r2SCAN gives an O atom (bonded to 3 In; to 4 In without the defect; 2.96 Å from the defect) at an O vacancy (charge 0; the missing O was bonded to 1 In and 3 Zn; nearest metals In at 1.2 Å, Zn at 2.0 Å, Zn at 2.4 Å, Zn at 2.8 Å and Zn at 3.3 Å) in a-InGaZnO (In:Ga:Zn = 3:1:1) (remark: such values missed their lab check; a learned potential made the glass) a ¹⁷O quadrupole coupling constant (C_Q) of -3.00 MHz and an electric-field-gradient (EFG) asymmetry η of 0.71.
r2SCAN gives W at the Σ19 (116)[1-10] symmetric tilt grain boundary in bcc Mo (one solute atom per 0.61 nm²) (remark: only its sign was checked against measurements) a ΔW_sep per solute atom (Rice-Wang), solute at the most stable site of either fracture surface, negative for embrittlement of 0.00 eV and a solute-induced change in work of separation, with the solute at its most stable site on either fracture surface of 0.00 J m⁻².
r2SCAN gives Sn-substituted Pca2₁ HfO2, 6.25% of cation sites (σ = 0, Hf30Sn2O64 SQS (one configuration), homogeneous P reversal through P4_2/nmc) (remark: not checked against measurements) a ΔE_sw (switching barrier) of 83.5 meV per formula unit, a reaction energy of polarization switching, E_final − E_initial, without dopant rearrangement of 0.7 meV per formula unit and a spontaneous polarisation along c, taken as half the switched charge of 50.3 μC/cm2.
RPBE//rev-vdW-DF2 predicts that the bond scission of adsorbed CH3C(CH)CH3 that gives CH3C(C)CH3* and H* on ruthenium (0001) (remark: not checked against measurements) has a ΔE_rxn (species adsorbed separately) of -0.53 eV.
r2SCAN predicts that a Ga atom (neighbours O at 1.86, 1.91, 1.95, 1.97 and 2.02 Å; H at 1.90 Å; nearest metal Zn at 2.86 Å; 1.9 Å from the defect) at interstitial H (charge 0; as H on metal; nearest metals Ga at 1.9 Å, Zn at 2.6 Å, Ga at 2.7 Å, Ga at 2.8 Å and In at 2.9 Å) in amorphous In-Ga-Zn oxide (In:Ga:Zn = 2:1:1) (remark: a learned potential made the glass; this form is never the stable one in HSE06) has a s-channel spin population in the atom's projector augmented-wave sphere of -0.012 electrons, a p-orbital spin population in the atom's PAW sphere of -0.006 electrons and a d spin density integrated over the atom's PAW sphere of 0.028 electrons.
PBEsol ΔSCF on r2SCAN geometries predicts that yttrium incorporated on the titanium sublattice in rutile titanium dioxide (charge -1, atom: Ti with 6 O at 1.89 to 2.00 Å, 3.0 Å from the defect) (remark: such values missed their lab check, which had only other elements) has a binding-energy shift of the Ti 2p photoemission peak from its position in the defect-free material of -0.24 eV.
rev-vdW-DF2//r2SCAN+rVV10 predicts that HfCl4 adsorbed on a full inhibitor layer of (dimethylamino)trimethylsilane (bound by SiMe3(NMe2) + H* → SiC3H9* + C2H7N; 2.5 per nm²) on amorphous HfO2 surface bearing 6.7 OH groups per nm² (slab cell with a surface area of 1.19 nm²) (remark: not checked against measurements; one patch of a glass that a learned potential made) has an E_ads of the molecule (negative = bound) of -0.80 eV.
TASK predicts that an O vacancy near the interface of amorphous SiO2 on single-layer MoS2 (within a-SiO2, 2.7 Å beyond interface 1, first shell of 2 Si) (remark: one site in one model; shallow levels aren't counted) has a lowest-energy charge state throughout the monolayer MoS2 gap of 0.00 e.
r2SCAN+rVV10//rev-vdW-DF2 gives the bond scission of adsorbed CH3CH(CH2)OH that gives CH3CH(CH)OH* and H* on cobalt (0001) (remark: the same calculation in rev-vdW-DF2 missed its lab check) an E_a from the adsorbed reactant of 0.59 eV.
r2SCAN+rVV10 predicts that the reaction Si-O + NH3 → Si-NH2 + H-O of one molecule with one Si-O bond in amorphous SiOCN with 11% H (modelled as Si40O40N18C10H14) (at one 1.68 Å bond picked for a low transition state, with the attacked Si bonded to 2 O, 1 N and 1 C, and the leaving O to 2 Si at an angle of 153° to the bond) (remark: this method missed its lab check on reaction energies; the glass is a bond-switching model) has a Δ_rE relative to the infinitely separated molecule and glass, negative if exoergic of -0.33 eV.
PBEsol gives cobalt incorporated on the aluminum sublattice in zirconium trialuminide [I4/mmm] (Al on 4c sites, Al3Zr prototype (D0_23)) (remark: not checked against measurements) a formation energy relative to the most stable Co site in the extreme Al-rich limit, where a native defect has zero formation energy of 1.03 eV, a formation energy relative to the most stable Co site in the extreme Zr-rich limit, where a native defect has zero formation energy of 0.00 eV and an E_f − E_f,min for Co sites at mid-range chemical potentials of 0.00 eV.
ωB97M-V//ωB97X-D3(BJ) predicts that the Br⁻ + AsBr⁺ ion-pair channel of gas-phase AsBr2 under electron impact (remark: not checked against measurements) has a 0 K thermochemical limit for the reaction of 7.98 eV.